{"compound": "amorphous In75Mg25 oxide", "method": "r2SCAN with HSE06's shift", "remark": "a learned potential made the glass", "n at 633 nm": 2.064}
{"compound": "amorphous Si66H34 at 2.067 g/cm³", "method": "r2SCAN with HSE06's shift", "remark": "a learned potential made the glass; this method failed a lab check: refractive index", "n at 633 nm": 3.607}